Q: What does PBEsol give for Al3Co2RhHf3 (P-62m)?
A: The density of states within about 0.2 eV of the Fermi level is 0.641 states/eV per atom, the shear modulus (Hill average) is 64.88 GPa, the Young's modulus (Hill average) is 171.9 GPa, the elastic constant C11 is 245.4 GPa, the elastic constant C12 is 108.0 GPa and the elastic constant C13 is 144.2 GPa.

Task: estimate the r²SCAN result for the (0 1 0) face of CoNbB2 (Pnma) (4.7 Å thin film).
Answer: density of states within about 0.2 eV of the Fermi level 0.738 states/eV per atom

Task: estimate the r²SCAN result for the (0 1 0) face of Pd3Pt4 (Immm) (7.8 Å thin film).
Answer: density of states within about 0.2 eV of the Fermi level 1.677 states/eV per atom

Q: What does HSE06 give for a (100) film of BaPdSn3 (about 10 Å thick) (remark: doubtful)?
A: The density of states within about 0.2 eV of the Fermi level is 0.340 states/eV per atom.

Task: estimate the HSE06 result for the (1 1 0) face of AlNbC (P4/nmm) (4.4 Å thin film) (remark: doubtful).
Answer: density of states within about 0.2 eV of the Fermi level 0.384 states/eV per atom

Q: What does r²SCAN give for AuCu (Pm-3m)?
A: The density of states within about 0.2 eV of the Fermi level is 0.290 states/eV per atom and the mean Fermi velocity is 11.29 10⁵ m/s.

Task: estimate the HSE06 result for the (0001) surface of Sc3S2 (R-3c) (5.8 Å film).
Answer: density of states within about 0.2 eV of the Fermi level 0.510 states/eV per atom

Task: estimate the r2SCAN+SOC result for the (10-10) face of Pt2RhMg3 (P-3m1) (3.8 Å thin film) (remark: doubtful).
Answer: density of states within about 0.2 eV of the Fermi level 0.715 states/eV per atom

Task: estimate the WC result for a (001) surface slab of AlW (t_film ≈ 12 Å, surface ∥ parent {100}_cubic).
Answer: density of states within about 0.2 eV of the Fermi level 0.210 states/eV per atom

Task: estimate the HSE06 result for the (1 0 0) face of Al2ZrSi (I4/mmm) (7.7 Å thin film).
Answer: density of states within about 0.2 eV of the Fermi level 0.276 states/eV per atom

Task: estimate the r²SCAN result for the (110) surface of TiPt2Al (P4/mmm) (8.0 Å film).
Answer: density of states within about 0.2 eV of the Fermi level 0.737 states/eV per atom

Task: estimate the r2SCAN+rVV10 result for the (0001) face of Al4Ni2Co (R-3m) (6.5 Å thin film).
Answer: density of states within about 0.2 eV of the Fermi level 0.272 states/eV per atom

Q: What does r²SCAN give for the (11-20) face of ZnAgAu2 (R-3m) (7.2 Å thin film) (remark: doubtful)?
A: The density of states within about 0.2 eV of the Fermi level is 0.315 states/eV per atom.

Task: estimate the HSE06 result for the (10-10) face of Ni3Pt2Co (P-3m1) (9.1 Å thin film).
Answer: density of states within about 0.2 eV of the Fermi level 0.258 states/eV per atom and spin polarisation near the Fermi level 6.83 %

Q: What does rVV10 give for a 2D form of Sn2Se3 (P-3m1) (2-layer-thick film)?
A: The density of states within about 0.2 eV of the Fermi level is 0.491 states/eV per atom.

Q: What does BEEF-vdW give for the (100) surface of ZrNb2C2 (Immm) (8.1 Å film)?
A: The density of states within about 0.2 eV of the Fermi level is 0.614 states/eV per atom.